Computed values

DFT (PBEsol) run on Mg2TaN3 (C2/c), phosphorus dopant on a nitrogen site (next to 3 Mg and 2 Ta), substitution level 1/24 finished: calculated largest energy gap near the Fermi level = 1.285 eV, calculated E_LUMO − E_HOMO = 1.285 eV